DFT results

Zr4GeSi in P4/mcc, #124, neutral Kr in an interstitial position, 24-atom simulation cell
functional: DFT-r2SCAN
density of states within about 0.4 eV of the Fermi level: 0.489 states/eV per atom

intermetallic Ti2NiAu in P4mm, #99
functional: DFT-PBEsol
density of states within about 0.4 eV of the Fermi level: 0.887 states/eV per atom

scandium zinc aluminum germanide Sc3ZnAl3Ge2 in P31m, #157
functional: DFT-r2SCAN
density of states within about 0.4 eV of the Fermi level: 0.429 states/eV per atom

Y2Pt5Si2 in P4/mmm, neutral Pt vacancy (next to 2 Si), 36-atom cell
functional: DFT-r2SCAN
density of states within about 0.4 eV of the Fermi level: 0.360 states/eV per atom